formula, system, functional, mean Bader net atomic charge on selenium [e]
ZrO2 in the tetragonal P42/nmc structure with Se substituted on 1.56% of the anion sites, "Zr32O63Se supercell, zero stress", r2SCAN+rVV10, -1.04